Simulation summary

Compound  Space group  System  Method  Remark  Result
acetone adsorbed on dried amorphous SiO2, with strained, exposed Si and 1.4 free OH per nm²  -  coverage 0.69 per nm², reacted: its O on 1 Si, 1 of its C on 1 O, inserted into a surface bond, and in the surface 1 Si-O bond opened  rev-vdW-DF2//r2SCAN+rVV10  the same calculation in r2SCAN+rVV10 missed its lab check; one small patch, and a learned potential made the glass; the surface is metastable, as it has a lower form; other products may be lower  reactive adsorption energy from the gas (negative if exothermic) -2.01 eV
ZrO2 (polar orthorhombic Pca2₁) doped with Mg on 3.12% of the cation sublattice and charge-balanced by vacancies on 1.56% of O sites  -  (001) film at -1% biaxial strain, one quasi-random Zr31MgO63 cell, lowest unconstrained path found for polarization reversal in 32 formula units  r2SCAN+rVV10  -  volume per cation site (at the transition state) 33.43 Å³; calculated band gap (at the transition state) 4.03 eV
Au  -  vacancy-mediated vanadium diffusion on the Au sublattice, path: the lowest for long-range travel  DFT-PBEsol  this method missed its lab check  migration barrier at a hydrostatic volume change of -1.5% 1.270 eV; migration barrier at a hydrostatic volume change of +1.5% 1.160 eV; migration barrier at -2% biaxial strain in the (111) plane in the most favourable orientation 1.265 eV; migration barrier at +2% biaxial strain in the (111) plane in the most favourable orientation 1.200 eV; migration barrier at -1% strain under uniaxial stress along [100] in the most favourable orientation 1.190 eV; migration barrier at +1% strain under uniaxial stress along [100] in the most favourable orientation 1.156 eV
γ′-Ni3Al  Pm-3m  -  r2SCAN+rVV10//rev-vdW-DF2  not checked against measurements  harmonic free energy of formation at 200 °C -0.413 eV/atom; harmonic free energy of formation at 300 °C -0.412 eV/atom; harmonic free energy of formation at 400 °C -0.410 eV/atom
amorphous Si3N4, surface groups: 4.3 NH2/nm² + 4.3 NH/nm²  -  reaction N-H* + APTES → N-Si(OEt)2(C3H8N)* + EtOH (APTES = (3-aminopropyl)triethoxysilane), 1.16 nm² cell  HSE06-D3(BJ)//r2SCAN+rVV10  r2SCAN+rVV10 missed its lab check on barriers; a higher saddle may lie on the way; its edge-sharing tetrahedra may be unusually reactive; one patch of a glass that a learned potential made; the slab has a lower form  transition-state energy (relative to the separated reactants) 0.04 eV
gas-phase reaction [GeCl2]2 → 2 GeCl2  -  -  a collision-limit estimate on ωB97M(2)//PBE0-D3(BJ)  not checked against measurements  log10 of an upper bound on the high-pressure rate constant in s⁻¹ (200 °C) 10.4; log10 of an upper bound on the high-pressure rate constant in s⁻¹ (300 °C) 11.8; log10 of an upper bound on the high-pressure rate constant in s⁻¹ (400 °C) 12.7
(111) crystal plane of beta-phase PbF2, as a surface  -  reaction Pb(hfac)* + F* → Pb vacancy + PbF(hfac)(g) at a top Pb atom (originally bonded to 7 F), 1.35 nm² cell  ωB97M-V//r2SCAN+rVV10  not checked against measurements; the vacancy's form may be peculiar to r2SCAN+rVV10  desorption energy of the etch product 3.04 eV
clean (111) surface of aluminum  -  Cl atom (in ClH2Si; bonded to Si, and to Al of the surface) of reacted SiH2Cl2 (split into ClH2Si (on Al) and Cl (on Al)), coverage 0.91 per nm²  r2SCAN ΔSCF on r2SCAN+rVV10 geometries  not checked against measurements; other products may be lower  core-level Cl 2p3/2 binding-energy shift (relative to Cl bonded to Si in gaseous SiH2Cl2, after adding the adsorbate-free surface's work function) -3.01 eV; initial-state part of the Cl 2p3/2 shift (relative to Cl bonded to Si in gaseous SiH2Cl2, after adding the adsorbate-free surface's work function) -0.17 eV; final-state (screening) part of the Cl 2p3/2 shift (relative to Cl bonded to Si in gaseous SiH2Cl2, after adding the adsorbate-free surface's work function) -2.84 eV
rutile SnO2  P42/mnm  Fe on Sn's site, charge 0, spin 2, about D2h symmetry, nucleus: O with 3 Sn at 2.05 to 2.07 Å, 4.69 Å from the atom with the most spin, mean of 2 alike  hybrid DFT (HSE06)  -  isotropic ¹⁷O hyperfine coupling a -1.80 MHz; axial ¹⁷O hyperfine coupling b (A∥ = a + 2b) -0.37 MHz; quadrupole coupling eQVzz/h of ¹⁷O 6.53 MHz; field-gradient asymmetry η 0.19; net spin on the atom (in its Voronoi cell) 0.007 electrons; net s spin on the atom (in its PAW sphere) 0.001 electrons
Ir(CH2CHCCH2)(a) → Ir(a) + CH2CHCCH2(a) on the (211) face of iridium  -  -  RPBE//rev-vdW-DF2  this method puts whole depositions too far uphill  reaction energy (each species adsorbed separately) 0.05 eV
hexagonal MoSi2  -  Na(i) defect  r2SCAN with HSE06 band edges  an unsure finite-size correction; the carriers may be the host's own; a lower state may be missing; this method missed its lab check on levels  zero phonon line (electron capture at charge +1) 0.30 eV; relaxation energy (electron capture at charge +1) 0.09 eV; emission width at 300 K (electron capture at charge +1) 0.16 eV
amorphous HfO2 with 6.7 OH per nm²  -  Al atom (bonded to 3 Cl, and to O of the surface) of intact adsorbed AlCl3, coverage 0.84 per nm²  PBEsol ΔSCF on r2SCAN+rVV10 geometries  its lab check passed, but had no case like this; one small patch, and a learned potential made the glass; its calibration, in a metal, may not carry over; a bond of the surface opens  core-level Al 2p3/2 binding energy (from the vacuum level of the adsorbate-free surface, calibrated to one measured line) 79.25 eV
amorphous In-Ga-Zn-O (In:Ga:Zn = 1:3:2)  -  In atom (neighbours O at 2.08, 2.13, 2.18, 2.20 and 2.22 Å; nearest metal Zn at 3.04 Å; 3.1 Å from the defect) at interstitial H (charge 0; as H on metal; nearest metals In at 2.2 Å, Ga at 2.7 Å, Ga at 2.9 Å, Zn at 3.0 Å and Zn at 3.0 Å)  HSE06 on r2SCAN geometries  a learned potential made the glass; this form is never the stable one in HSE06  net s spin on the atom (in its PAW sphere) -0.001 electrons; net p spin on the atom (in its PAW sphere) -0.001 electrons; net d spin on the atom (in its PAW sphere) 0.000 electrons
wet-etch step in which aqueous HF2⁻ breaks the Nb-O bond of the Nb2O5 cluster model NbO(OH)2-ONbO(OH)2  -  3 further explicit waters, etchant at 1 mol/L, a path on which the metal first binds the new group  ωB97M-V/C-PCM//B3LYP-D4  this method missed its lab check; the metal has fewer neighbors than in many solids, so may react far more easily than its film; the metal may hold too few waters; ωB97M-V's barriers on metals are below measured ones; forms with a further bridge, which can be much lower, were left out  Gibbs energy barrier at 25 °C (largest rise from the reactants or any minimum reached first) 66.6 kJ/mol; log10 of the Eyring rate per bond in s⁻¹ (25 °C, 1 mol/L of etchant) 1.1
tetragonal intermetallic CuAl2  I4/mcm  freestanding nanowire (growth direction [110], diameter 1.35 nm), 84 atoms per repeat, as Al56Cu28, 300 K, current along the wire  DFT (r2SCAN)  not checked against measurements; the k-mesh may miscount a channel  ballistic conductance 7.89 G₀; ballistic conductance per cross-sectional area 0.430 ×10¹⁵ S/m²; ratio to the bulk's ballistic conductance per area 0.491; ratio to the bulk's conductivity (at the same constant relaxation time) 0.207
gaseous ZnCl(dmp)  -  name: chloro(3-dimethylaminopropyl)zinc  binary-encounter-Bethe (BEB) theory on Hartree-Fock orbitals with an ωB97M-V threshold  not checked against measurements  total electron-impact ionization cross section at 10 eV 0.197 Å²; total electron-impact ionization cross section at 12 eV 0.761 Å²; total electron-impact ionization cross section at 15 eV 2.65 Å²; total electron-impact ionization cross section at 20 eV 6.89 Å²; total electron-impact ionization cross section at 30 eV 13.4 Å²; total electron-impact ionization cross section at 50 eV 19.1 Å²
gas-phase DEA reaction SnH3Br + e⁻ → SnH2Br + H⁻  -  -  ωB97M-V//ωB97X-D3(BJ)  not checked against measurements  thermochemical threshold energy at 0 K 2.36 eV
Mo self-diffusion along the Σ17 (530)[001] symmetric tilt grain boundary in bcc Mo  -  -  RPBE  the same calculation in r2SCAN missed its lab check  formation energy of the Mo vacancy 1.29 eV; formation energy of the Mo self-interstitial 1.41 eV
first transition state (TS1) in the aqueous reaction of F⁻ with Si(NH2)3-NHBH2 (SiBN model cluster, Si-N scission)  -  3 further explicit waters, etchant at 1 mol/L, associative path; at this point: Si-F forms  ωB97M-V/SMD//B3LYP-D4  -  Si-N Wiberg bond order (bond to the leaving group) 0.65; intrinsic atomic orbital charge on the central Si 1.75 e; intrinsic atomic orbital charge on the leaving N -0.94 e; Si-F Wiberg bond order (forming bond) 0.14
amorphous TiO2 with 4.1 OH/nm²  -  reaction [C6H5N]H* + Ti(NMe2)4 → [C6H5N]Ti(NMe2)3* + HNMe2 (Ti(NMe2)4 = tetrakis(dimethylamido)titanium) at a full inhibitor layer of aniline (bound by aniline + OH* → C6H6N* + H2O; 2.7 per nm²), 1.46 nm² cell, gas at 10 Pa  transition-state theory on optB88-vdW//r2SCAN+rVV10  not checked against measurements; one patch of a glass that a learned potential made; with estimated vibrations  log10 of the net rate per site in s⁻¹, ignoring competing reactions (150 °C) -5.9; log10 of the net rate per site in s⁻¹, ignoring competing reactions (250 °C) -4.2; log10 of the net rate per site in s⁻¹, ignoring competing reactions (350 °C) -4.6
amorphous In-Ga-Zn-O (In:Ga:Zn = 5:1:3)  -  O atom (neighbours Ga at 1.84 Å (which has 5 O), In at 2.10 Å (5 O), In at 2.11 Å (5 O)), defect-free, quenched sample 4, 1 eV broadening, energy scale calibrated to ZnO's measured peak  LAK with a full core hole on r2SCAN geometries  not checked against measurements; a learned potential made the glass  peak cross-section of the O K-edge absorption (1st of 3 peaks) 0.98 Mb; peak cross-section of the O K-edge absorption (2nd of 3 peaks) 0.87 Mb; peak cross-section of the O K-edge absorption (3rd of 3 peaks) 0.79 Mb
BI + H⁺ + 2e⁻ channel in the electron ionization of gas-phase BHI  -  -  PBE0-D3(BJ)//ωB97X-D3(BJ)  not checked against measurements  thermochemical threshold energy at 0 K 16.70 eV
gas-phase dissociative electron attachment e⁻ + Mg(NH2)(OtBu) → Mg(OtBu)⁻ + NH2  -  -  r2SCAN-D4//ωB97X-D3(BJ)  not checked against measurements  thermochemical threshold energy at 0 K 2.15 eV
a-InGaZnO4 model prepared by cooling at 270 K/ps  -  O atom (bonded to 1 Ga and 3 Zn; 3.58 Å from the defect) at interstitial H (charge +1; as a hydroxyl; nearest metals Zn at 2.6 Å, Ga at 2.7 Å, In at 2.7 Å, Zn at 2.7 Å and Zn at 2.8 Å)  DFT (r2SCAN)  such values missed their lab check; a learned potential made the glass  quadrupole coupling C_Q of ¹⁷O -4.21 MHz; field-gradient asymmetry η 0.38
gas-phase dissociative electron attachment e⁻ + RhCp2 → RhCp⁻ + Cp  -  -  ωB97M-V//ωB97X-D3(BJ)  not checked against measurements  thermochemical threshold energy at 0 K 3.17 eV
gaseous Ni(NMe2)  -  name: (dimethylamido)nickel  ωB97M-V//ωB97X-D3(BJ)  a ground state's spin is unsure  Ni 4s share of the extra electron's orbital in the relaxed anion 61 %; N 2p share of the extra electron's orbital in the relaxed anion 6 %; N 2s share of the extra electron's orbital in the relaxed anion 4 %; share of the extra electron's orbital in the relaxed anion that lies outside the free atoms' occupied shells 24 %; root-mean-square radius of the extra electron's orbital in the relaxed anion 2.2 Å
gas-phase dissociation GeMe3(CF3) → GeMe3 + CF3  -  -  ωB97M-V//ωB97X-D3(BJ)  not checked against measurements  bond dissociation energy at 0 K 3.61 eV
clean Si(100) surface in the p(2×2) buckled-dimer reconstruction  -  etch step (*Si)2(*SiI)SiI → (*Si)2SiI2 + *Si (I moving from its neighbour; once the site has reacted with 1 I2), 1.18 nm² cell  r2SCAN+rVV10  not checked against measurements; other bonds change too  reaction energy (to the product, at the best site found) 2.53 eV
Mg/Ti co-substituted wurtzite Al0.75Sc0.25N with cation-site fractions of 8.33% Mg and 8.33% Ti  -  stress-free, one quasi-random Al28Sc12Ti4Mg4N48 cell, single domain  hybrid DFT (HSE06)  the same calculation in r2SCAN+rVV10 missed its lab check  piezoelectric constant d33 23.9 pm/V; piezoelectric constant d31 -8.4 pm/V; piezoelectric constant d15 -2.1 pm/V; piezoelectric constant d33,f of a clamped film (along c) 12.81 pm/V
defect complex of N_O and H near the interface of amorphous HfO2 on amorphous InGaZn4O7  -  0.5 Å into the amorphous InGaZn4O7 from interface 1  hybrid DFT (HSE06)  one site in one model; the glass itself may hold the carrier; the passivant doesn't stay bonded at the defect; a nearby site is lower; a lower state of another sort isn't counted; includes a wider rearrangement of the stack; its depth differs with its charge; this method missed its lab check  transition level above valence band of amorphous InGaZn4O7 (+4/+3) 1.60 eV
InAl7N8  Cm  La on Al's site, an ordered alloy, on the 2a site with 4 N neighbours at a mean 1.91 Å, with the pure elements as reservoirs  r2SCAN with HSE06 band edges  not converged with the cell's size; not checked against measurements  formation energy with Fermi level in mid gap 2.45 eV; most stable charge with Fermi level in mid gap 0.00 e
wurtzite ZnO with Cd on 25% of the cation sites  -  (0001) film at +1% biaxial strain, one quasi-random Zn36Cd12O48 cell  DFT-PBEsol  not checked against measurements; the gap is narrow, which makes responses unsure  static permittivity perpendicular to c (at fixed strain) 12.12; static permittivity along c (at fixed strain) 12.81